* tetragonal Fe6Ga2N (space group No. 123), +2.4% biaxial strain in (001), no Poisson relaxation: DFT (PBEsol) total magnetic moment per atom 1.1 μB per atom
* rhombohedral H4SnNCl3 (space group No. 146): rev-vdW-DF2 K_0 16 GPa